Simulation summary

A (010)-oriented surface of barium beryllium phosphide (Ba2BeP2) (space group #72) was studied in the study of adsorption in HSE06+D4 (starting from r²SCAN's structures), where its HSE06+D4 adsorption energy of oxygen equals -0.11 eV, its HSE06+D4 adsorption energy of sulfur equals -1.68 eV and its HSE06-D4 adsorption energy of O relative to that of S equals 1.57 eV.